When VCo$_{3}$Al$_{2}$ (space group P4/mmm, No. 123) (+1.2% uniaxial strain along [001]) is calculated with DFT-LDA, the density of states within about 0.2 eV of the Fermi level is 1.205 states/eV per atom, the spin polarisation near the Fermi level is 3.60 % and the largest spin moment on one atom is 0.234 μB.
We ran AM05+SOC on LaAu2Al (space group R-3m) and found that its density of states within about 0.2 eV of the Fermi level is 0.778 states/eV per atom.
We ran TM on ZrCdIn$_{2}$ (space group P4/mmm, No. 123) and found that its density of states within about 0.2 eV of the Fermi level is 0.300 states/eV per atom.
We ran GGA-PBEsol on W$_{2}$IrRh (space group Cmmm, No. 65) and found that its density of states within about 0.2 eV of the Fermi level is 0.481 states/eV per atom, its mean Fermi velocity is 6.763 10⁵ m/s, its shear modulus (Hill average) is 189.7 GPa, its Young's modulus (Hill average) is 481.2 GPa, its Poisson's ratio (Hill average) is 0.268 and its longitudinal speed of sound in a polycrystal is 5.640 km/s.